Computed values

Calculations on Sc substituting for Hg in cinnabar-type HgSe in P3221 (1 in 12) with DFT-r2SCAN yield a theoretical HOMO-LUMO energy gap ΔEHL of 0.000 eV.
With DFT-PBEsol, we obtain for copper on the nickel site (Cu_Ni) in Rh₇Ni in #225 (1 in 4) a lattice parameter a of 7.512 Å, an average distance from the impurity site to the 12 nearest atoms of 2.671 Å and a ΔV_atom/V_atom of 0.220 %.